First-principles data

a wurtzite mercuric selenide(10-10) slab was studied in r2SCAN+rVV10, where its ionization energy equals 5.49 eV. Experimentally, HgSe (F-43m) has an ionisation energy of 5.8 eV (photoelectric threshold).

Within r2SCAN meta-GGA, the (01-12) surface plane of chromium carbodiimide (Cr<sub>2</sub>(CN<sub>2</sub>)<sub>3</sub>) (R-3c) is found to have an ionization energy of 5.89 eV.

a Mg<sub>3</sub>Be<sub>2</sub>(CN<sub>2</sub>)<sub>5</sub>(010) slab (C2/m) was studied in r2SCAN meta-GGA, where its ionization energy equals 4.18 eV.

The (11-3) surface of Nd2CuAlO6 (P21/c) was studied in r2SCAN meta-GGA (remark: 4f levels left out), where its ionization energy equals 6.20 eV.

The (10-10) surface plane of aluminium arsenate (AlAsO<sub>4</sub>) (P-62c) was studied in r2SCAN+rVV10, where its ionization energy equals 8.49 eV.

Within r2SCAN meta-GGA, a CuAl<sub>2</sub>PN<sub>4</sub>(110) slab (Pmn2<sub>1</sub>) is found to have an ionization energy of 4.71 eV.

Within r2SCAN meta-GGA, a Si<sub>2</sub>B<sub>11</sub>P(010) slab (Cm) is found to have an ionization energy of 4.92 eV.

The (100) surface of AgCu2AsS4 (I-4) was studied in r2SCAN meta-GGA, where its ionization energy equals 5.21 eV.

Within r2SCAN meta-GGA, the (111) surface plane of magnesium arsenide (Mg<sub>3</sub>As<sub>2</sub>) (Ia-3) is found to have an ionization energy of 4.49 eV.

Within r2SCAN+U, the (100) surface of FeF3 (P21/m) is found to have an ionization energy of 10.21 eV.

The (11-20) surface of BaCa2MnPHF4 (R3m) was studied in r2SCAN meta-GGA, where its ionization energy equals 3.24 eV.

Within r2SCAN meta-GGA, the Ca2TiReO6(110) surface (P-1) is found to have an ionization energy of 2.79 eV.